Relaxed structures from a DFT study of F on O's site next to Ga on Sn's site in SnO2 (P42/mnm)

They can include metastable forms, forms that only their symmetry keeps from distorting, and reference structures, such as a clean host or a free molecule. Many lattices were held, and may come from another functional. Learned potentials proposed many of the starting structures, and made any amorphous part.

A supercell with the defect (1 F, 1 Ga, 79 O and 39 Sn atoms, charge +1, net moment 1 μB), relaxed in HSE06:
120
Lattice="9.5191 -4.7596 -6.4013 -4.7596 -9.5191 6.4013 -9.5191 4.7596 -6.4013" pbc="T T T"
F 0.946 -0.945 -11.159
O 1.455 -3.3 -9.624
O -1.416 -1.454 -9.613
O -3.288 1.454 -9.601
O -3.848 -5.686 -8.006
O -0.911 -3.853 -8.004
O 3.836 -3.83 -8.012
Sn -2.359 -2.404 -8.009
Sn 2.365 -2.377 -8.005
O -3.797 -0.94 -8.018
O 0.906 -0.91 -8.028
O -5.636 0.877 -7.994
O -3.377 -8.15 -6.416
O -1.485 -6.243 -6.4
O 3.306 -6.207 -6.402
Sn -4.762 -4.756 -6.404
Sn -0.002 -4.783 -6.401
Sn 4.753 -4.739 -6.401
O -3.291 -3.312 -6.403
O 1.444 -3.297 -6.4
O 6.218 -3.288 -6.403
O -6.197 -1.469 -6.402
O -1.445 -1.472 -6.403
Sn -4.697 -0.055 -6.402
Sn 0.005 -0.009 -6.404
O -8.055 1.465 -6.392
O -3.313 1.469 -6.403
O -5.672 -8.608 -4.814
O -0.952 -8.603 -4.808
O 3.854 -8.582 -4.807
Sn -2.428 -7.174 -4.823
Sn -7.146 -7.125 -4.8
Sn 2.388 -7.137 -4.803
Sn 7.188 -7.106 -4.825
O -3.849 -5.693 -4.805
O 0.926 -5.682 -4.797
O 5.71 -5.668 -4.821
O -0.912 -3.853 -4.8
O -5.671 -3.834 -4.798
O 3.834 -3.829 -4.787
Sn -7.132 -2.385 -4.801
Sn -2.358 -2.404 -4.798
Sn 2.361 -2.376 -4.792
O -8.59 -0.925 -4.803
O -3.794 -0.94 -4.785
O 0.904 -0.908 -4.781
O -5.637 0.871 -4.81
Sn -7.058 2.292 -4.799
O -1.476 -10.976 -3.222
Sn -4.83 -9.451 -3.165
Sn -0.015 -9.502 -3.205
Sn 4.772 -9.503 -3.208
O -3.322 -8.09 -3.208
O 1.454 -8.057 -3.205
O 6.247 -8.05 -3.223
O -6.213 -6.215 -3.2
O -1.478 -6.239 -3.215
O 3.314 -6.219 -3.202
Sn -0.012 -4.783 -3.197
Sn 4.788 -4.781 -3.215
Sn -9.53 -4.746 -3.199
Sn -4.747 -4.749 -3.199
O -8.062 -3.3 -3.197
O -3.273 -3.296 -3.185
O 1.441 -3.288 -3.17
O -10.994 -1.476 -3.192
O -6.205 -1.459 -3.201
O -1.41 -1.462 -3.186
Sn -9.526 -0.021 -3.205
Sn -4.732 -0.02 -3.188
O -3.303 1.467 -3.211
Sn 2.359 -11.868 -1.611
O 0.898 -10.433 -1.606
O -5.706 -8.573 -1.568
O -0.938 -8.6 -1.603
O 3.847 -8.592 -1.606
Sn -7.155 -7.111 -1.595
Sn -2.385 -7.14 -1.604
Sn 2.386 -7.144 -1.601
O -8.625 -5.679 -1.6
O -3.837 -5.684 -1.6
O 0.931 -5.681 -1.598
O -10.471 -3.847 -1.596
O -5.665 -3.826 -1.6
O -0.906 -3.834 -1.595
Sn 2.457 -2.466 -1.589
Sn -11.939 -2.401 -1.585
Sn -7.13 -2.378 -1.6
Sn -2.344 -2.354 -1.581
O -8.595 -0.926 -1.603
O -3.814 -0.91 -1.585
O 0.903 -0.904 -1.521
Ga 4.535 -14.055 -0.037
O -1.48 -10.97 0.003
O 3.296 -10.972 -0.001
Sn -0.013 -9.515 0.002
O -3.306 -8.065 -0.001
O 1.458 -8.065 0
O -10.998 -6.223 0.009
O -6.234 -6.182 -0.003
O -1.458 -6.223 -0.001
Sn -0.003 -4.771 0.001
Sn -9.53 -4.741 -0.001
Sn -4.745 -4.746 -0.001
O -8.063 -3.296 -0.001
O -3.264 -3.283 0.001
O -1.352 -1.396 -0.014
O 0.902 -10.441 1.607
O -5.708 -8.571 1.562
O -0.936 -8.599 1.603
Sn -7.157 -7.107 1.59
Sn -2.384 -7.14 1.6
O -8.624 -5.672 1.597
O -3.838 -5.686 1.597
O -0.906 -3.834 1.596
O -1.49 -10.966 3.23
Sn -4.833 -9.447 3.16
O -3.314 -8.094 3.21
O -6.223 -6.198 3.19
O -5.709 -8.572 4.78
